When La3Pt2NiSn3 in P-62m is calculated with r2SCAN, the cell volume per atom is 23.4 A^3/atom.